DFT results

NaCl-type AlN with calcium substituting for 18.8% of the cations and charge-balancing vacancies at 6.25% of the nitrogen positions, stress-free, one quasi-random Al39Ca9N45 cell / HSE06 on r2SCAN+rVV10 geometries (remark: the same calculation in r2SCAN+rVV10 missed its lab check) / energy referenced to the wurtzite polymorph: 265.4 meV per formula unit
amorphous In-Ga-Zn oxide (In:Ga:Zn = 3:1:2), In atom (bonded to 5 O; to 6 O without the defect; 3.63 Å from the defect) at interstitial H (charge -1; as a hydroxyl; nearest metals Zn at 2.2 Å, In at 2.4 Å, In at 2.6 Å, In at 2.7 Å and Ga at 3.0 Å) / DFT-r2SCAN (remark: not checked against measurements; a learned potential made the glass; metals trap two of the electrons, and in HSE06 such forms are almost never as stable as charge +1; without the cell's charged background, about 0.2 eV higher per unit of positive charge; with the core hole its sign may differ) / In 1s binding energy shift without final-state effects, relative to the In average in the defect-free film: 0.02 eV / initial-state contribution to the In 1s binding energy shift, referenced to the same atom with no defect present: 0.10 eV
gas-phase ligand exchange MoH2Cp2 + SiH3N(CH3)2 → MoH(N(CH3)2)Cp2 + SiH4 / PBE0-D3(BJ)//ωB97X-D3(BJ) (remark: not checked against measurements; part of the path wasn't followed, so the barrier may be higher) / ΔH‡ (298 K, singlet path, vs. separated reactants): 222.8 kJ mol⁻¹
α-quartz GeO2 [P3121], vacancy of Ge, charge -3, spin 1/2, about C1 symmetry, nucleus: O with 1 Ge at 1.77 Å, with the most spin / PBEsol on HSE06 geometries (remark: this charge is never the stable one; another electronic state than HSE06's) / isotropic hyperfine parameter a for ¹⁷O: -13.0 MHz / anisotropic part b of the ¹⁷O hyperfine interaction (A∥ = a_iso + 2b): 59.6 MHz / electric quadrupole interaction constant eQV_zz/h of O-17: 12.8 MHz / N↑ − N↓ in the atom's Voronoi cell: 0.838 electrons
the second transition state in the aqueous cleavage of the Si-O bond of Si(OH)3-OAs(OH)2 (a cluster model of arsenic-doped oxide) by water (helped by H3PO4), 3 further explicit waters, etchant at 1 mol/L, associative path; at this point: H transfer / B3LYP-D4/C-PCM / Si–O distance to the leaving group: 1.780 angstrom / imaginary frequency magnitude: 606 cm^-1
InGaZnO4 (amorphous), Ga atom (bonded to 5 O; 2.79 Å from the defect) at interstitial H (charge -1; as H on metal; nearest metals In at 1.9 Å, In at 1.9 Å, Ga at 2.8 Å, Ga at 2.8 Å and Zn at 3.2 Å) / HSE06 on r2SCAN geometries (remark: such values missed their lab check; a learned potential made the glass; usually not the lowest form at this charge; includes a lasting rearrangement of the glass) / gallium-71 quadrupolar coupling C_Q: 11.9 MHz
asymmetric 35.4° Σ27 (1 -4 1)/(-11 -4 5) CSL boundary containing Al in place of Ni in CsCl-type NiAl, lowest arrangement found, 3.83 antisite atoms per nm² / DFT-r2SCAN (remark: not checked against measurements) / mean energy of segregation per antisite defect from a substitutional lattice site in bulk NiAl (negative if exothermic): -1.43 eV
reaction Co(tmeda)Cl2* + SiCl3* → Co(tmeda)Cl* + SiCl4* on Co/Si-terminated CoSi(100), tmeda: tetramethylethylenediamine / harmonic transition-state theory on RPBE//rev-vdW-DF2 (remark: the saddle has no imaginary mode on a rigid slab; the barrier may be far too high, as the path may not begin at the reactant's lowest pose) / log10 of the forward rate constant in s⁻¹ at 200 °C, per site at unit coverages: -5.6 / log10 of the forward rate constant in s⁻¹ at 300 °C, per site at unit coverages: -2.2 / log10 of the forward rate constant in s⁻¹ at 400 °C, per site at unit coverages: 0.2 / log10 of the backward rate constant in site⁻¹ s⁻¹ at 300 °C and unit coverages: 6.7
hydroxylated α-Al2O3(0001), with 15.3 bridging OH per nm², Al atom (in C2H6AlO; bonded to O and C, and to 2 O of the surface) of the adsorbed product of the step O-AlEt2* + H2O → O-AlEt(OH)* + C2H6 (earlier: AlEt3 monomer binds at O-H and loses Et as C2H6), coverage 0.73 per nm² / r2SCAN+rVV10 (remark: the product may have lower forms) / internuclear distance of the aluminum-oxygen bond: 1.76 angstrom / internuclear distance of the aluminum-carbon bond: 1.98 angstrom / length of the shortest bond from aluminum to surface oxygen: 1.76 angstrom / distance from Al to the farthest surface O atom bonded to it: 1.87 angstrom / vertical distance above the highest heavy atom of the adsorbate-free surface: 1.4 angstrom
Ca2Cu6P5 [I4/mmm], r2SCAN structure / HSE06 + Boltzmann transport with a constant mean free path (remark: the same calculation in r2SCAN missed its lab check) / Hall carrier density at 295 K from the absolute value of the average Hall coefficient: 0.441 ×10²² cm⁻³ / Hall mobility per nm of mean free path at 295 K: 4.06 cm²/(V s)
gas-phase reaction SbH2(NiPr2) → SbH2 + NiPr2 / PBE0-D3(BJ) / initial-state Sb-N bond length for the ligand that is lost: 2.025 angstrom / total Wiberg-Mayer bond order to the dissociating ligand: 0.88 / compliance-based force constant of the bond that breaks: 258 N/m / total Bader charge of the departing ligand in the reactant complex: -0.51 e / electronic dissociation energy to unrelaxed fragments: 219 kJ mol⁻¹
aluminium (Al) [Fm-3m], free-standing (111) slab, 1.15 nm thick,, 5 atomic layers, with 7.3 O atoms/nm² adsorbed in an ordered layer on the top face, 300 K, current along [10-1] / RPBE on rescaled r2SCAN geometries (remark: not checked against measurements) / ballistic conductance per unit width at E − EF = -0.2 eV: 12.7 G₀/nm / ballistic conductance per unit width at E − EF = -0.1 eV: 12.7 G₀/nm / ballistic conductance per unit width at E − EF = +0.1 eV: 13.3 G₀/nm / ballistic conductance per unit width at E − EF = +0.2 eV: 13.4 G₀/nm
SnH(CO)⁺ formation from gas-phase SnH2(CO) (e⁻ + SnH2(CO) → SnH(CO)⁺ + H + 2e⁻) / ωB97M-V//ωB97X-D3(BJ) (remark: not checked against measurements) / thermochemical threshold Eth(0 K): 9.59 eV
aqueous conversion of [MoO2(C6H6O7)(OH)]⁻ (distorted octahedral, singlet, ligand bound by 1 alcohol O and 2 carboxyl O, protonated at carboxyl O ×2) to [MoO2(C6H6O7)(OH)(H2O)]⁻ (octahedral, singlet, ligand bound by 1 alcohol O and 1 carboxyl O, protonated at carboxyl O ×2), balanced by liquid water; ligand, in any protonation state: citrate / LC-ωPBE-D3(BJ)/SMD//B3LYP-D4 with no outer waters (remark: not checked against measurements) / standard Gibbs free energy change at 25 °C: 10.7 kJ mol⁻¹
methylated amorphous SiO2 with 2.8 Si-CH3/nm² and 1.4 OH/nm² (model of SiOCH), bis(acetylacetonato)dicarbonylruthenium adsorbed on a full inhibitor layer of (dimethylamino)trimethylsilane (bound by SiMe3(NMe2) + H* → SiC3H9* + C2H7N; 0.7 per nm²), 1.45 nm² cell, gas at 10 Pa / transition-state theory on optB88-vdW//r2SCAN+rVV10 (remark: not checked against measurements; one patch of a glass that a learned potential made; the slab may have a lower form; with estimated vibrations) / log10(equilibrium coverage) of the molecularly adsorbed species at 250 °C, as a fraction of sites and with reactions neglected: -3.2
pristine Ru(0001), inhibitor layer of p-toluidine (bound by toluidine → C7H8N* + ½ H2), 1.57 nm² cell, 0.6 molecules per nm² / r2SCAN+rVV10 / mean carbon-ruthenium bond length to the surface: 2.24 angstrom / mean nitrogen-ruthenium bond length to the surface: 2.11 angstrom / mean Bader charge of the largest adsorbed fragment of a molecule: -0.63 e / supercell dipole moment change from the uninhibited surface, positive when the positive end points to the vacuum: 0.61 e Å